crystal  space group  system  method  remark  result
BiNiO(AsO4)  P-1  -  r²SCAN+U  -  vibrational Helmholtz free energy at 50 K 67 meV atom⁻¹; vibrational Helmholtz free energy at 100 K 65 meV atom⁻¹; vibrational Helmholtz free energy at 200 K 55 meV atom⁻¹; vibrational Helmholtz free energy at 298 K 37 meV atom⁻¹; vibrational Helmholtz free energy at 600 K -54 meV atom⁻¹; vibrational Helmholtz free energy at 1000 K -229 meV atom⁻¹
GdMnGe2O7  Cmme  absolute temperature 600 K  r²SCAN+U  -  lattice contribution to the thermal conductivity along a within one grain of size 100 nm 2.6 W/(m K); κL along b in a single 100 nm grain 2.5 W/(m K); c-axis κph within one 100 nm crystallite 3.4 W/(m K)
Sr6ScCr(BO3)6  R-3  -  r²SCAN+U  -  average vibrational frequency of the strontium atoms 140 cm⁻¹; average vibrational frequency of the scandium atoms 274 cm⁻¹; average vibrational frequency of the chromium atoms 328 cm⁻¹; average vibrational frequency of the boron atoms 897 cm⁻¹; average vibrational frequency of the oxygen atoms 478 cm⁻¹
Ru(TeO3)2  P2_1/c  absolute temperature 600 K  r2SCAN  -  κ_lat 2.3 W/(m K); isotopically pure lattice thermal conductivity 2.3 W/(m K); polycrystalline lattice thermal conductivity (100 nm grain size) 1.8 W/(m K); lattice thermal diffusivity 0.96 mm²/s; CV 2.35 MJ/(m³ K); mode-heat-capacity-weighted average anharmonic linewidth as a percentage of frequency 3.8
Nd(ClO4)3  P6_3/m  -  r2SCAN  -  ωLO,max 1297 cm⁻¹
Y2CuB4O10  P2_1/c  absolute temperature 600 K  r2SCAN  -  median mean free path Λ of thermal energy carriers 18 nm; median phonon group velocity (heat-carrying modes) 4.1 km/s; median lifetime of the phonons responsible for heat conduction 5.1 ps
As2Se3  C2/m  -  HSE06+SOC  -  number density of carriers of each sign without doping at 600 K 5e+15 cm^-3; number density of carriers of each sign without doping at 900 K 2.8e+17 cm^-3
Zn2(AsO4)(OH)  P-1  holes  r²SCAN+SOC  -  thermoelectric power at 900 K and a carrier density of 1e+18 cm⁻³ 815 uV/K; thermoelectric power at 900 K and a carrier density of 1e+19 cm⁻³ 617 uV/K; thermoelectric power at 900 K and a carrier density of 1e+20 cm⁻³ 418 uV/K; thermoelectric power at 900 K and a carrier density of 1e+21 cm⁻³ 220 uV/K
Ba3CrNb2O9  P-3m1  absolute temperature 600 K  r²SCAN+U  -  wavenumber below which modes carry 50% of the heat in a polycrystal with 100 nm grains 87 cm⁻¹; wavenumber below which modes carry 90% of the heat in a polycrystal with 100 nm grains 357 cm⁻¹
β-FeSO4  -  -  r²SCAN+U  -  maximum phonon frequency 1229 cm⁻¹; maximum ωLO(Γ) 1229 cm⁻¹; ⟨ωph⟩ 492 cm⁻¹; equivalent Debye temperature for the first phonon frequency moment 943 K; largest phonon band gap 288 cm⁻¹; zero-point energy (ZPE) 91.4 meV atom⁻¹
MgRuIrO6  P-31c  -  r2SCAN  -  average second-order on-site IFC of Mg atoms 201 N/m; average second-order on-site IFC of Ru atoms 384 N/m; average second-order on-site IFC of Ir atoms 581 N/m; average second-order on-site IFC of O atoms 212 N/m
gamma-MnP4  -  -  r2SCAN  signs depend on the cell's orientation  electronic term of the EO tensor element r33 -1.21 pm/V; electronic term of the EO tensor element r31 -0.74 pm/V; electronic term of the EO tensor element r53 -0.77 pm/V; electronic term of the EO tensor element r11 -0.53 pm/V; electronic term of the EO tensor element r23 -0.26 pm/V; electronic term of the EO tensor element r42 -0.24 pm/V
ordered Mg0.4Cd0.2Zn0.4S  I-4m2  holes  HSE06+SOC  -  thermoelectric power at 900 K and a carrier density of 1e+18 cm⁻³ 775 uV/K; thermoelectric power at 900 K and a carrier density of 1e+19 cm⁻³ 577 uV/K; thermoelectric power at 900 K and a carrier density of 1e+20 cm⁻³ 380 uV/K; thermoelectric power at 900 K and a carrier density of 1e+21 cm⁻³ 194 uV/K
MgZr(BO3)2  R-3  at 600 K  r2SCAN  -  κL along a 5.0 W/(m K); b-axis lattice thermal conductivity 5.0 W/(m K); c-axis phonon thermal conductivity kph 3.9 W/(m K)
ordered MgTe0.5Se0.5  P3m1  -  r²SCAN+rVV10  -  vibrational Helmholtz free energy at 50 K 31 meV atom⁻¹; vibrational Helmholtz free energy at 100 K 26 meV atom⁻¹; vibrational Helmholtz free energy at 200 K 5 meV atom⁻¹; vibrational Helmholtz free energy at 298 K -26 meV atom⁻¹; vibrational Helmholtz free energy at 600 K -165 meV atom⁻¹; vibrational Helmholtz free energy at 1000 K -409 meV atom⁻¹
Ca6HfO8  Fm-3m  holes  HSE06+SOC  -  (S²σ/τ)_max at T = 300 K 16 ×10¹⁰ W/(m K² s); (S²σ/τ)_max at T = 600 K 26 ×10¹⁰ W/(m K² s); (S²σ/τ)_max at T = 900 K 31 ×10¹⁰ W/(m K² s)
Ba3In2(PO4)4  P21/c  holes  HSE06+SOC  The holes are so heavy that they may hop rather than move in bands, which the calculation assumes  (S²σ/τ)_max at T = 300 K 4.6 ×10¹⁰ W/(m K² s); (S²σ/τ)_max at T = 600 K 4.9 ×10¹⁰ W/(m K² s); (S²σ/τ)_max at T = 900 K 5.1 ×10¹⁰ W/(m K² s)
ScNiGa2  Cmcm  -  r2SCAN  -  vibrational Helmholtz free energy at 50 K 33 meV atom⁻¹; vibrational Helmholtz free energy at 100 K 30 meV atom⁻¹; vibrational Helmholtz free energy at 200 K 14 meV atom⁻¹; vibrational Helmholtz free energy at 298 K -14 meV atom⁻¹; vibrational Helmholtz free energy at 600 K -140 meV atom⁻¹; vibrational Helmholtz free energy at 1000 K -367 meV atom⁻¹
ZnMnCrS4  Imma  absolute temperature 600 K  r2SCAN  -  wavenumber below which modes carry 50% of the heat in a polycrystal with 100 nm grains 67 cm⁻¹; wavenumber below which modes carry 90% of the heat in a polycrystal with 100 nm grains 168 cm⁻¹
KYSiS4  P2_1  holes  r²SCAN+SOC  -  thermoelectric power at 600 K and a carrier density of 1e+18 cm⁻³ 735 uV/K; thermoelectric power at 600 K and a carrier density of 1e+19 cm⁻³ 536 uV/K; thermoelectric power at 600 K and a carrier density of 1e+20 cm⁻³ 339 uV/K; thermoelectric power at 600 K and a carrier density of 1e+21 cm⁻³ 148 uV/K
Ba2Zn2P2O  C2/m  CB electrons  HSE06+SOC  -  thermoelectric power at 600 K and a carrier density of 1e+18 cm⁻³ -468 uV/K; thermoelectric power at 600 K and a carrier density of 1e+19 cm⁻³ -273 uV/K; thermoelectric power at 600 K and a carrier density of 1e+20 cm⁻³ -106 uV/K
ErCrO3  Pnma  at 600 K  r²SCAN+U  -  lattice contribution to the thermal conductivity along a within one grain of size 100 nm 3.3 W/(m K); κL along b in a single 100 nm grain 3.0 W/(m K); c-axis κph within one 100 nm crystallite 3.0 W/(m K)
ZnGeF6  R-3  absolute temperature 300 K  r2SCAN  -  lattice contribution to the thermal conductivity along a within one grain of size 100 nm 3.9 W/(m K); κL along b in a single 100 nm grain 3.9 W/(m K); c-axis κph within one 100 nm crystallite 5.1 W/(m K)
SrZrWO6  P-31c  CB electrons  HSE06+SOC  The electrons are so heavy that they may hop rather than move in bands, which the calculation assumes  thermoelectric power at 600 K and a carrier density of 1e+18 cm⁻³ -790 uV/K; thermoelectric power at 600 K and a carrier density of 1e+19 cm⁻³ -592 uV/K; thermoelectric power at 600 K and a carrier density of 1e+20 cm⁻³ -394 uV/K; thermoelectric power at 600 K and a carrier density of 1e+21 cm⁻³ -201 uV/K
Tl2Ti4O9  C2/m  -  r2SCAN  has imaginary modes; without LO-TO splitting  top zone-centre optical mode 904 cm⁻¹
Mg4B6O12S  I-43m  -  r2SCAN  -  largest linear electro-optic coefficient 0.04 pm/V; largest product of the cubed refractive index and the Pockels coefficient 0.18 pm/V; maximum n³r/ε with ε along the applied field 0.02 pm/V; optical index n 1.686
AuIrSe2  R-3m  -  HSE06+SOC  -  number density of carriers of each sign without doping at 900 K 3.9e+16 cm^-3
KErS2  R-3m  absolute temperature 600 K  r²SCAN+rVV10  -  frequency at 50% cumulative lattice thermal conductivity 63 cm⁻¹; frequency at 90% cumulative lattice thermal conductivity 125 cm⁻¹
VCoAs  Pnma  -  r2SCAN  -  ⟨ωph⟩ 224 cm⁻¹; equivalent Debye temperature for the first phonon frequency moment 429 K; largest phonon band gap 0 cm⁻¹; zero-point energy (ZPE) 41.6 meV atom⁻¹; specific heat capacity at constant volume cV (T = 298 K) 0.366 J/(g K)
YVB4  Pbam  -  PBEsol  -  energy below which phonons contribute half of the electrical resistivity at 77 K 25 meV
Sb2S3  R-3m  -  HSE06+SOC  -  thermoelectric power of the undoped crystal parallel to the a axis at 600 K -302 uV/K; thermoelectric power of the undoped crystal parallel to the a axis at 900 K -185 uV/K; undoped c-axis Seebeck coefficient at 600 K 616 uV/K; undoped c-axis Seebeck coefficient at 900 K 556 uV/K
Ca4MgAl2Si3O14  P1  electrons  r²SCAN+SOC  -  (S²σ/τ)_max at T = 300 K 2.9 ×10¹⁰ W/(m K² s); (S²σ/τ)_max at T = 600 K 7.9 ×10¹⁰ W/(m K² s); (S²σ/τ)_max at T = 900 K 14 ×10¹⁰ W/(m K² s)